DFT results

- Ru(0001) surface with a 1/4 ML p(2×2) oxygen adlayer in hcp hollow sites, surface Ru atom (bonded to H and 9 Ru, and to Si of the adsorbate; 1.1 Å below the adsorbate-free surface's top heavy atom; one of 4 alike) beside reacted Si2H6 (split into 2 × SiH2 (on O and Ru) and 2 × H (on Ru)), coverage = 0.99/nm2: RPBE ΔSCF on r²SCAN+rVV10 geometries (remark: its lab check passed, but had no case like this; other products may be lower) Fermi-referenced Ru 3d5/2 XPS binding energy calibrated to a single measured peak 279.75 eV, ruthenium 3d5/2 core-electron binding energy shift (ΔCEBE) from the same level in the substrate -0.24 eV